According to HSE06+D3, PbHg2SeS2 (space group R3m, rhombohedral) has a calculated direct band gap of 1.32 eV, a calculated density of 7.87 g/cc and a ΔE vs. competing phases of 31 meV atom⁻¹.
At the r2SCAN level, LiMgPt2Sb2 (space group P-4m2, tetragonal) shows an energy width of the hyperbolic regime of 0.00 eV, a CIELAB chroma of 56, a L* of 83, an a* (CIE 1976 L*a*b*) of 3, a b* of 56 and a lowest of the three principal plasma energies of 6.22 eV.
At the DD-r²SCANH with spin-orbit coupling level, Sr3W2O9 (space group C2/c, monoclinic) shows a calculated energy band gap of 5.1 eV.
According to r²SCAN+rVV10, Cs2PtSb2 (space group Cmcm) has an average volume per atom of 38 Å³/atom.